Within rVV10, the neutral H_i defect in WMo3S6Se2 (Imm2) (24-atom host supercell, chemical potentials taken from the elemental phases) is found to have a defect formation enthalpy ΔH_f of 1.30 eV.

Within DFT (PBEsol), the neutral As_Ni defect in Mg2Ni3As (R-3m) (24-atom host supercell, chemical potentials taken from the elemental phases) is found to have a defect formation enthalpy ΔH_f of 1.12 eV.

The neutral V_Pd defect (site 2 of 4) in CaMg2Pd9 (P4/mmm) (24-atom host supercell, chemical potentials taken from the elemental phases) was studied in r2SCAN meta-GGA, where its defect formation enthalpy ΔH_f equals 1.25 eV.

A neutral Sn vacancy in Pd9Sn2Bi (P4/mmm) (24-atom cell, from the pure elements) was studied in HSE06 hybrid DFT (remark: doubtful: it includes the strain energy of another functional's geometry), where its defect formation enthalpy ΔH_f equals 3.54 eV.

A neutral Al-on-As antisite (site 1 of 3) in Ga2Al4As3Sb3 (Pm) (24-atom cell, from the pure elements) was studied in PET-OMat-S (machine-learned potential), where its defect formation enthalpy ΔH_f equals 2.12 eV.

Within PET-OMat-S (machine-learned potential), the neutral Pd_Hf defect (15-fold site) in Hf2TiPd4As4 (P1) (33-atom host supercell, chemical potentials taken from the elemental phases) is found to have a defect formation enthalpy ΔH_f of 1.78 eV.

Within DFT (PBEsol), the neutral Mg_i defect in Mg2RhBiO6 (R3) (40-atom host supercell, chemical potentials taken from the elemental phases) is found to have a defect formation enthalpy ΔH_f of -3.16 eV.

Within HSE06 hybrid DFT, a neutral Al-on-Sc antisite in Sc2GaAlN4 (C2/m) (32-atom cell, from the pure elements) (remark: doubtful: it includes the strain energy of another functional's geometry) is found to have a defect formation enthalpy ΔH_f of 1.77 eV.